DFT results

Q: What does r2SCAN+rVV10 give for the reaction PH2* → PH* + H* (decomposition of an adsorbed fragment; the group's H moves to a surface Si atom that is two bonds from its site, and its P atom bonds to a surface Ge atom that is two bonds from its site) at the two atoms of one dimer (Si-PH2 and Si-H) on otherwise clean Si0.5Ge0.5(001)-(2×1) coherently strained to Si (−2.0% strain) (A = 2.36 nm² per surface cell) (remark: a state with two lone dangling bonds may have a lower, spin-polarized form; one random arrangement of the alloy; the reference surface relaxed to a lower form)?
A: The ΔE_ZPE of the reaction is 0.00 eV.

Q: What does r2SCAN+rVV10 give for the etch step (*Si)SiF3 + H2O(g) → *SiH + SiF3(OH)(g) (H2O breaking the last Si-Si back bond; once the site has reacted with 2 HF) on Si(110), with one H on each top Si atom (1.25 nm² cell) (remark: may include the relief of strain in an etched pit)?
A: The ZPE correction to the reaction energy (separated reactants → separated products) is -0.02 eV.